With LAK with a full core hole on r2SCAN geometries, we obtain for an O atom (neighbours Ga at 1.93 Å (which has 4 O), Ga at 1.96 Å (4 O), Ga at 1.97 Å (4 O), Ga at 2.13 Å (5 O); 2.21 Å from the defect) at an O vacancy (charge +2; the missing O was bonded to 2 Ga and 1 Zn; nearest metals Ga at 1.8 Å, Zn at 2.0 Å, Ga at 2.1 Å, Ga at 3.3 Å and Ga at 3.7 Å) in a-InGaZnO4 at a low density of 5.53 g/cm³ (1 eV broadening, energy scale calibrated to ZnO's measured peak) (remark: such values missed their lab check; a learned potential made the glass) an E_onset (O K-edge, σ = 0.25 Mb) of 533.13 eV, an E_centroid (O K-edge XAS, 528–548 eV) of 538.68 eV and a position of the only O K-edge absorption peak of 535.8 eV. Calculations on an O atom (neighbours Ga at 1.81 Å (which has 4 O), Ga at 1.94 Å (6 O), Ga at 1.98 Å (5 O)) in amorphous In-Ga-Zn oxide (In:Ga:Zn = 1:4:1) (defect-free, quenched sample 1, 1 eV broadening, energy scale calibrated to ZnO's measured peak) with r2SCAN with half a core hole (remark: such values missed their lab check; a learned potential made the glass) yield an E_onset (O K-edge, σ = 0.25 Mb) of 532.57 eV, an E_centroid (O K-edge XAS, 528–548 eV) of 539.34 eV, a 1st peak energy in O K-XANES (of 2 peaks) of 534.8 eV and an O K-edge NEXAFS peak energy (2nd peak out of 2) of 539.1 eV. With LAK with a full core hole on r2SCAN geometries, we obtain for an O atom (neighbours Ga at 1.81 Å (which has 4 O), Ga at 1.83 Å (4 O), Zn at 2.04 Å (4 O); 2.28 Å from the defect) at an O vacancy (charge +2; the missing O was bonded to 1 Ga and 3 Zn; nearest metals Zn at 2.0 Å, Zn at 2.3 Å, Zn at 2.5 Å, Ga at 3.2 Å and Ga at 3.2 Å) in amorphous Ga-Zn-O with Ga:Zn = 1:1 (1 eV broadening, energy scale calibrated to ZnO's measured peak) (remark: such values missed their lab check; a learned potential made the glass; includes a lasting rearrangement of the glass) an E_onset (O K-edge, σ = 0.25 Mb) of 532.08 eV, an E_centroid (O K-edge XAS, 528–548 eV) of 538.88 eV, a 1st peak energy in O K-XANES (of 5 peaks) of 533.5 eV, an O K-edge NEXAFS peak energy (2nd peak out of 5) of 536.1 eV, an energy position of peak 3 of 5 in the O K-edge absorption spectrum of 538.4 eV and an O K-edge NEXAFS peak position (4th of 5) of 540.8 eV.